Crystal, System, Theory, Average bond length of O [Å]
polar orthorhombic (Pca21) Hf0.5Zr0.5O2 with Sn on 6.25% of the cation sites, "(001) film at +2% biaxial strain, one quasi-random Hf15Zr15Sn2O64 cell", r2SCAN+rVV10, 2.143